intermetallic TiRu₅Al₄ in P4/mmm, tetragonal by AM05 (remark: doubtful: it includes the strain energy of another functional's geometry) => ΔH_f -0.7 eV per atom
CoCu3Pt4 in P4/mmm by PBEsol => ΔH_f -0.1 eV per atom